Simulation summary

At the HSE06 on r2SCAN geometries level, a Zn atom (bonded to 4 O at 1.91 to 2.18 Å) in amorphous InGaZnO4 of low density (5.24 g/cm³) (defect-free, quenched sample 3) (remark: such values missed their lab check; a learned potential made the glass) shows a quadrupole coupling C_Q of ⁶⁷Zn of 27.8 MHz.